Computed values

* MnRhGe (space group Ima2, #46): DFT-r2SCAN spin polarisation at the Fermi level -36 %
* Au₂AgSn (space group Fm3̄m, #225): DFT-r2SCAN interband part of Im ε(ω) at a photon energy of 3 eV 11, interband part of Im ε(ω) at a photon energy of 5 eV 4.4